Calculated properties

* tetragonal AgLi2NaRb4Te4 (I-42m, No. 121): GGA-PBEsol mean electronic relative permittivity 5.004, long-wavelength refractive index (mean over directions) 2.237